Simulation summary

HoMg(110) on top of TaO2(110) by r2SCAN+rVV10 -> separation work 2.27 J/m^2, shortest nearest-neighbour distance across the interface 2.04 Å, contact potential across the interface 0.30 eV
tetragonal HfO2(101) on top of InS(101) by r2SCAN+rVV10 -> separation work 0.88 J/m^2, shortest nearest-neighbour distance across the interface 2.23 Å, interface dipole (ID) -0.34 eV
LaPt2(111) on top of Ag(111) by r2SCAN+rVV10 -> separation work 2.21 J/m^2, shortest nearest-neighbour distance across the interface 2.80 Å, contact potential across the interface -1.11 eV
Pt2Si(101) on top of Pa(101) by r2SCAN+rVV10 -> separation work 3.60 J/m^2, shortest nearest-neighbour distance across the interface 2.67 Å, contact potential across the interface 1.41 eV
NbAu2(11-20) on top of cubic GaN(110) by r2SCAN+rVV10 (remark: this method failed a lab check: work of separation) -> separation work 2.38 J/m^2
F-43m BN(110) on P21/c La2SiO5(100) by r2SCAN+rVV10 -> separation work 1.14 J/m^2, shortest nearest-neighbour distance across the interface 1.53 Å, interface dipole (ID) 2.79 eV
Be(0001) on MgO(001) (rock salt structure) by r2SCAN+rVV10 (remark: this method failed a lab check: a work of adhesion's change between two substrates) -> ideal work of separation (W_sep) 0.42 J/m^2, adhesion energy W_ad (capped at twice the metal's surface energy) 0.42 J/m^2, equilibrium contact angle 142 deg
Co2MnAl(111) on top of La2O2Te(101) by r2SCAN+rVV10 (remark: this method failed a lab check: work of separation) -> separation work 1.49 J/m^2
InSb(110) on top of BiO2(11-1) by r2SCAN+rVV10 -> separation work 1.57 J/m^2, shortest nearest-neighbour distance across the interface 1.87 Å, interface dipole (ID) -0.79 eV
CoPt(100) on top of Ag2O(110) by r2SCAN+rVV10 (remark: this method failed a lab check: work of separation) -> separation work 2.87 J/m^2
I41/amd HfSiO4(101) on F-43m GaP(110) by r2SCAN+rVV10 -> separation work 0.59 J/m^2, shortest nearest-neighbour distance across the interface 2.00 Å, interface dipole (ID) -0.29 eV
TiGa3(001) on top of TiSi(110) by r2SCAN+rVV10 -> separation work 2.60 J/m^2, shortest nearest-neighbour distance across the interface 2.42 Å, contact potential across the interface 0.26 eV
PbZrO3(001) on top of SnSe(010) [Cmcm] by r2SCAN+rVV10 -> separation work 0.92 J/m^2, shortest nearest-neighbour distance across the interface 2.21 Å, interface dipole (ID) -0.56 eV
I4/mmm Ba3In2O6(001) on I-43m Li3NbO4(100) by r2SCAN+rVV10 -> separation work 0.98 J/m^2, shortest nearest-neighbour distance across the interface 1.87 Å, interface dipole (ID) -1.06 eV
hexagonal La(0001) on top of GaP(111)B by r2SCAN+rVV10 (remark: this method failed a lab check: work of separation) -> separation work 2.79 J/m^2
La2Zr2O7(110) on top of Cu3VSe4(110) by r2SCAN+rVV10 -> separation work 0.80 J/m^2, shortest nearest-neighbour distance across the interface 1.87 Å, interface dipole (ID) -1.26 eV
La(001) on a TaN(11−20) (ε-TaN structure) substrate by r2SCAN+rVV10 (remark: this method failed its lab check) -> ideal work of separation (W_sep) 2.58 J/m^2, adhesion energy W_ad (capped at twice the metal's surface energy) 1.68 J/m^2, equilibrium contact angle 0 deg
Fm-3m SrO(100) on F-43m BeTe(100) by r2SCAN+rVV10 -> separation work 1.41 J/m^2, shortest nearest-neighbour distance across the interface 1.51 Å, interface dipole (ID) -4.19 eV
bilayer Mg2Al2Se5 by r2SCAN+rVV10 (remark: this method failed a lab check: work of separation) -> interfacial work of separation 0.24 J/m^2
CuAl2(101) on top of NiSb2(010) by r2SCAN+rVV10 -> separation work 1.59 J/m^2, shortest nearest-neighbour distance across the interface 2.44 Å, contact potential across the interface -0.11 eV
ScPd3(100) on top of Sb2Se3(100) by r2SCAN+rVV10 (remark: this method failed a lab check: work of separation) -> separation work 1.70 J/m^2
AlB2-type YSi2(10-10) on top of Ag2ZnSnS4(110) by r2SCAN+rVV10 (remark: this method failed a lab check: work of separation) -> separation work 1.02 J/m^2
Ga(010) on a CoSi2(111) (fluorite type) substrate by r2SCAN+rVV10 -> ideal work of separation (W_sep) 2.55 J/m^2, adhesion energy W_ad (capped at twice the metal's surface energy) 2.55 J/m^2, interlayer distance at the interface 1.89 Å
LaPt2(110) on top of YF3(010) by r2SCAN+rVV10 (remark: this method failed a lab check: work of separation) -> separation work 0.75 J/m^2
Co2FeSi(100) on top of NaMgAs(001) by r2SCAN+rVV10 (remark: this method failed a lab check: work of separation) -> separation work 0.88 J/m^2
TiAl3(112) on top of LiTaO3(11-20) by r2SCAN+rVV10 (remark: this method failed a lab check: work of separation) -> separation work 1.48 J/m^2
Zn(0001) on a TaC(001) (rock salt type) substrate by r2SCAN+rVV10 -> ideal work of separation (W_sep) 1.38 J/m^2, adhesion energy W_ad (capped at twice the metal's surface energy) 1.15 J/m^2, equilibrium contact angle 0 deg, interlayer distance at the interface 2.58 Å
Ba4Ta2O9(10-10) on top of LaLuO3(001) by r2SCAN+rVV10 -> separation work 0.70 J/m^2, shortest nearest-neighbour distance across the interface 2.37 Å, interface dipole (ID) -0.73 eV
PdAs2(100) on top of AgGaSe2(101) by r2SCAN+rVV10 (remark: this method failed a lab check: work of separation) -> separation work 0.80 J/m^2
Ba(110) on TiSi(210) (FeB structure) by r2SCAN+rVV10 (remark: this method failed its lab check) -> ideal work of separation (W_sep) 1.55 J/m^2, adhesion energy W_ad (capped at twice the metal's surface energy) 0.80 J/m^2, equilibrium contact angle 0 deg
KAuO2(010) on top of CaNb2O4(100) by r2SCAN+rVV10 -> separation work 1.68 J/m^2, shortest nearest-neighbour distance across the interface 2.00 Å, interface dipole (ID) -1.90 eV
AgInS2(101) on top of hexagonal Si3N4(11-20) by r2SCAN+rVV10 -> separation work 1.70 J/m^2, shortest nearest-neighbour distance across the interface 1.80 Å, interface dipole (ID) -1.47 eV